Calculated properties

HISS run on α-quartz SiO2 (P3221), Al on Si's site next to As on Si's site, net spin 1 μB at charge +1 and 0 μB at charge 0 (remark: the carrier changes its orbital on the way; such barriers missed their lab check, and real ones can be far lower) finished: hole capture barrier from Marcus theory (initial charge state 0) = 0.04 eV
hybrid DFT (HSE06) run on Si (elemental silicon), Zn_Si–Sn_Si pair, net spin 0 μB at charge 0 and 1 μB at charge -1 (remark: such barriers missed their lab check, and real ones can be far lower) finished: Marcus barrier height for electron trapping at the defect with charge 0 = 0.73 eV, hole capture barrier from Marcus theory (initial charge state -1) = 0.28 eV
DFT (r2SCAN) run on AlN (aluminium nitride), v_Al–Zn_Al pair, net spin 3 μB at charge -1 and 2 μB at charge -2 (remark: the spin is unsure; the pair isn't bound at some charges; such barriers missed their lab check, and real ones can be far lower) finished: hole capture barrier from Marcus theory (initial charge state -2) = 0.81 eV